At the GGA-PBE level, VWTa4C6 (P3m1) ((0001) plane strained biaxially by -2.4%) shows an out-of-plane strain normal to (0001) of 1.980 %.